Simulation summary

CaAl2Si2-type As₂BaCd₂ (No. 164) was studied in PET-MAD-S 1.6 (machine-learned potential), where its shear modulus (Hill average) equals 27.51 GPa, its Young's modulus (Hill average) equals 69.33 GPa, its elastic constant C11 equals 91.40 GPa, its elastic constant C12 equals 26.40 GPa, its elastic constant C13 equals 29.11 GPa and its elastic constant C33 equals 81.44 GPa.
Within PET-MAD-S 1.6 (machine-learned potential), Bi₃Lu₄P (No. 221) is found to have a shear modulus (Hill average) of 38.40 GPa, a Young's modulus (Hill average) of 95.74 GPa, an elastic constant C11 of 155.8 GPa, an elastic constant C12 of 16.54 GPa, an elastic constant C44 of 25.20 GPa and a Poisson's ratio (Hill average) of 0.247.
AsIn₃PSb (No. 8) was studied in PET-OMat-S (machine-learned potential), where its shear modulus (Hill average) equals 24.36 GPa, its Young's modulus (Hill average) equals 62.18 GPa, its Poisson's ratio (Hill average) equals 0.276, its Vickers hardness (empirical estimate) equals 3.678 GPa, its longitudinal speed of sound in a polycrystal equals 3.906 km/s and its transverse speed of sound in a polycrystal equals 2.171 km/s.
SSeZr (No. 156) was studied in PET-OMat-S+D3(BJ) (machine-learned potential), where its shear modulus (Hill average) equals 27.08 GPa, its Young's modulus (Hill average) equals 66.41 GPa, its elastic constant C11 equals 122.0 GPa, its elastic constant C12 equals 29.66 GPa, its elastic constant C13 equals 13.06 GPa and its elastic constant C33 equals 48.86 GPa.
Within PET-OMAD-S (machine-learned potential), As₂In₄PSb (No. 121) is found to have a shear modulus (Hill average) of 25.16 GPa, a Young's modulus (Hill average) of 65.27 GPa, an elastic constant C11 of 76.25 GPa, an elastic constant C12 of 43.12 GPa, an elastic constant C13 of 42.78 GPa and an elastic constant C33 of 72.38 GPa.
BaFe₂O₆Sn (No. 146) was studied in SevenNet-0 (machine-learned potential), where its shear modulus (Hill average) equals 48.22 GPa, its Young's modulus (Hill average) equals 127.3 GPa, its elastic constant C11 equals 213.9 GPa, its elastic constant C12 equals 87.43 GPa, its elastic constant C13 equals 68.48 GPa and its elastic constant C33 equals 188.2 GPa.
AgF₂Na (No. 123) was studied in PET-MAD-S 1.6 (machine-learned potential), where its shear modulus (Hill average) equals 13.93 GPa, its Young's modulus (Hill average) equals 38.80 GPa, its elastic constant C11 equals 74.20 GPa, its elastic constant C12 equals 64.31 GPa, its elastic constant C13 equals 40.40 GPa and its elastic constant C33 equals 102.8 GPa.
Within CHGNet 0.3.0 (machine-learned potential), fluorite-type AuIn₂ is found to have a shear modulus (Hill average) of 3.03 GPa, a Young's modulus (Hill average) of 8.88 GPa, an elastic constant C11 of 45.90 GPa, an elastic constant C12 of 38.33 GPa, an elastic constant C44 of 2.61 GPa and a Poisson's ratio (Hill average) of 0.464.